Calculated properties

formula	symmetry	functional	lattice parameter along the a axis [angstrom]	b [angstrom]	c [angstrom]	mass density [g/cm3]	mean nearest-neighbor separation [angstrom]	mean interlayer d-spacing [angstrom]
MoSSe	Pnnm	HSE06+D3	5.526	12.86	3.198	6.050	2.420	6.428